Within r2SCAN+U, triclinic CuFe2Mo3O12 in P-1, no. 2 (remark: the magnetic order is undecided) is found to have a net magnetic moment of 0.06 μB/atom.

Within r2SCAN+rVV10, monoclinic Ge17Se2 in P2_1/m, no. 11 is found to have a net magnetic moment of 0.00 μB/atom.

Within r²SCAN, Zn5B12N2 in R-3m is found to have a net magnetic moment of 0.00 μB/atom.

Within r²SCAN, tetragonal Hf3GeO8 in I-42m, no. 121 is found to have a net magnetic moment of 0.00 μB/atom.

Within r2SCAN+U, monoclinic NiSn(OH)6 in P2_1, no. 4 is found to have a net magnetic moment of 0.00 μB/atom.

VB2O4 in C2/c was studied in r2SCAN+U, where its net magnetic moment equals 0.00 μB/atom.

PbHg6Al8Te20 in C2 was studied in r2SCAN+rVV10, where its net magnetic moment equals 0.00 μB/atom.

tetragonal ZnSnP2 in P-42c, no. 112 was studied in r²SCAN, where its net magnetic moment equals 0.00 μB/atom.

La4Ti26N39 in C2/m was studied in r²SCAN, where its net magnetic moment equals 0.00 μB/atom.

Within r²SCAN, monoclinic Ca8Ta16O31 in Cm, no. 8 is found to have a net magnetic moment of 0.00 μB/atom.

Within vdW-DF-cx, trigonal BaBi2O6 in P-31m, no. 162 is found to have a net magnetic moment of 0.00 μB/atom.

monoclinic Li2(NH3)2AsH in C2, no. 5 was studied in vdW-DF3-opt2, where its net magnetic moment equals 0.00 μB/atom.

Within r2SCAN+rVV10, trigonal Hg6SiAs2Te2F6 in P3m1, no. 156 is found to have a net magnetic moment of 0.00 μB/atom.

monoclinic Ba2TiO4 in P2_1/c, no. 14 was studied in HSE06, where its net magnetic moment equals 0.00 μB/atom.

Within r2SCAN+rVV10, TlHf2BTe2 in P-3m1 is found to have a net magnetic moment of 0.00 μB/atom.

Within r²SCAN, cubic Re2FeNi12Ir8B6 in Fm-3m, no. 225 is found to have a net magnetic moment of 0.33 μB/atom.

Within r²SCAN, Sc15VRu8OsPt7 in Cm is found to have a net magnetic moment of 0.00 μB/atom.

monoclinic SrHf2ZrN4 in P2/m, no. 10 was studied in r²SCAN, where its net magnetic moment equals 0.00 μB/atom.

rhombohedral SrPbTe2 in R-3m, no. 166 was studied in r2SCAN+rVV10, where its net magnetic moment equals 0.00 μB/atom.

Within r²SCAN, hexagonal NaYSn in P6_3/mmc, no. 194 is found to have a net magnetic moment of 0.00 μB/atom.

Within r2SCAN+rVV10, tetragonal HgBe4S5 in I-4, no. 82 is found to have a net magnetic moment of 0.00 μB/atom.

monoclinic TlCa2W2ReO12 in C2/c, no. 15 was studied in r²SCAN, where its net magnetic moment equals 0.00 μB/atom.

Within r²SCAN, cubic Zn in Fm-3m, no. 225 is found to have a net magnetic moment of 0.00 μB/atom.

triclinic ScCrO4Cl in P-1, no. 2 was studied in r²SCAN, where its net magnetic moment equals 0.00 μB/atom.

hexagonal TaRe3N6 in P6_3/mcm, no. 193 was studied in r²SCAN, where its net magnetic moment equals 0.00 μB/atom.

Within r²SCAN, rhombohedral Pt4P in R-3m, no. 166 is found to have a net magnetic moment of 0.00 μB/atom.

tetragonal NbO2 in I4_1/amd, no. 141 was studied in r²SCAN, where its net magnetic moment equals 0.00 μB/atom.

orthorhombic NbPt in Pmmm, no. 47 was studied in r²SCAN, where its net magnetic moment equals 0.00 μB/atom.

Within r²SCAN, Hf2V2WO12 in Pbcn is found to have a net magnetic moment of 0.00 μB/atom.

hexagonal CoIr2Zn in P-6m2, no. 187 was studied in r²SCAN, where its net magnetic moment equals 0.72 μB/atom.

monoclinic Na3ScBr6 in P2_1/c, no. 14 was studied in r2SCAN+rVV10, where its net magnetic moment equals 0.00 μB/atom.

monoclinic Lu8Hf3Se18 in C2, no. 5 was studied in r2SCAN+D4, where its net magnetic moment equals 0.00 μB/atom.